First-principles data

HISS run on C vacancy near the interface of nitridated SiO2 with the polar faces of 4H-SiC, 4H-SiC (0001) Si-face/SiO2 after nitridation, interface 1, 3.8 Å into the 4H-SiC (remark: one site in one model; the same calculation in HSE06 missed its lab check) finished: +2/+1 trap level above the valence band edge of 4H-SiC = 1.80 eV, +1/0 trap level above the valence band edge of 4H-SiC = 1.95 eV, 0/-2 trap level above the valence band edge of 4H-SiC = 2.98 eV